Calculated properties

According to r2SCAN+rVV10, SnGeS2 (space group P21/m) has an electron effective mass m* of 0.43 m₀.
At the r2SCAN+rVV10 level, MgSb2Se4 (space group C2/m) shows an electron effective mass m* of 0.19 m₀.
At the r2SCAN+rVV10 level, Cs2CaMgSb2 (space group P-4m2) shows an electron effective mass m* of 0.27 m₀.
At the r2SCAN+rVV10 level, C10H8N2O3S (space group P-1) shows an electron effective mass m* of 3.10 m₀.
According to r2SCAN+rVV10, C15H14N4O (space group P-1) has an electron effective mass m* of 13.00 m₀.
According to r2SCAN+rVV10, Ba2Cu2HfSe5 (space group C2/m) has an electron effective mass m* of 0.44 m₀.
At the r²SCAN level, NpNbO4 (space group C2/c) shows an electron effective mass m* of 2.60 m₀.
According to r2SCAN+rVV10, NaPaS3 (space group R-3) has an electron effective mass m* of 10.00 m₀.